## glassy InGaZnO4, Zn atom (bonded to 5 O; to 4 O without the defect; 2.74 Å from the defect) at interstitial H (charge -1; as a hydroxyl; nearest metals Ga at 2.5 Å, Zn at 2.7 Å, In at 3.0 Å, In at 3.2 Å and Zn at 3.6 Å)
r2SCAN meta-GGA results
remark: not checked against measurements; a learned potential made the glass; metals trap two of the electrons, and in HSE06 such forms are almost never as stable as charge +1; includes a lasting rearrangement of the glass; without the cell's charged background, about 0.2 eV higher per unit of positive charge; with the core hole its sign may differ
initial-state Zn 1s binding-energy shift (relative to its element's mean in the defect-free film): -0.53 eV
initial-state Zn 1s binding-energy shift (relative to the same atom without the defect): -0.31 eV